compound	case	theory	remark	result
gaseous Al(acac)2⁻	singlet, anion of: bis(acetylacetonato)aluminium	ωB97X-D3(BJ)	a ground state's spin is unsure	central atom–ligand distance d(Al–O) 1.762 angstrom; smallest ∠(O–Al–O) 104 °; widest O–Al–O angle 113 °
gas-phase reaction Al(CH3CH(CH3)O)(CH3)2 + Si(OCH3)(OSiH3)3 → Al(OSi(OSiH3)3)(CH3)2 + CH3CH(CH3)OCH3	second reactant: a molecular model of a methoxy group; surface modeled: silica	ωB97X-D3(BJ)	-	length of the reacting Al–O bond in the first reactant 1.70 angstrom; first-reactant Mayer bond order for the Al–O bond that undergoes reaction 1.14; q_Hirshfeld(Al) in the first reactant 0.61 e; internuclear distance of the reacting C–O bond in the second reactant 1.42 angstrom; Mayer bond order in reactant 2 of the C–O bond involved in the reaction 0.87; Hirshfeld charge on C in the second reactant -0.02 e